Simulation summary

According to CCSD(T)//ωB97X-D3(BJ), the gas-phase dissociative electron attachment e⁻ + VH(NHMe)3 → V(NHMe)3⁻ + H (remark: not checked against measurements; some of this molecule's thresholds have a large triples correction) has a thermochemical threshold energy at 0 K of 2.23 eV.
According to CCSD(T)//ωB97X-D3(BJ), the gas-phase ion-pair formation e⁻ + MoCl5(NH2) → MoCl4(NH2)⁺ + Cl⁻ + e⁻ (remark: not checked against measurements; some of this molecule's thresholds have a large triples correction) has a thermochemical threshold energy at 0 K of 6.60 eV.
According to PBE0-D3(BJ)//ωB97X-D3(BJ), the gas-phase dissociative electron attachment e⁻ + ScCl3(py) → ScCl2(py) + Cl⁻ (py: pyridine) (remark: not checked against measurements) has a thermochemical threshold energy at 0 K of 1.68 eV.
According to CCSD(T)//ωB97X-D3(BJ), the gas-phase dissociative ionization e⁻ + AcOtBu → tBu⁺ + OAc + 2 e⁻ (parent molecule: tert-butyl acetate) has a thermochemical threshold energy at 0 K of 10.64 eV.
At the PBE0-D3(BJ)//ωB97X-D3(BJ) level, the gas-phase dissociative electron attachment e⁻ + LaCp2H → LaCp2 + H⁻ (remark: not checked against measurements) shows a thermochemical threshold energy at 0 K of 2.18 eV.
At the r²SCAN-D4//ωB97X-D3(BJ) level, the gas-phase dissociative ionization e⁻ + HfCl(NMe2)2 → HfCl(NMe2) + NMe2⁺ (rearranged) + 2 e⁻ (remark: not checked against measurements; the spin-orbit correction may lower a closed shell slightly too much) shows a thermochemical threshold energy at 0 K of 9.95 eV.
According to PBE0-D3(BJ)//ωB97X-D3(BJ), the gas-phase reaction MoCl5(pyridine) + e⁻ → MoCl4(pyridine)⁺ + Cl⁻ + e⁻ (py: pyridine) (remark: not checked against measurements) has a thermochemical threshold energy at 0 K of 6.30 eV.
At the r²SCAN-D4//ωB97X-D3(BJ) level, the gas-phase dissociative ionization e⁻ + Al(NMe2)3 → Al(NMe2)2 + NMe2⁺ (rearranged) + 2 e⁻ (remark: not checked against measurements) shows a thermochemical threshold energy at 0 K of 9.62 eV.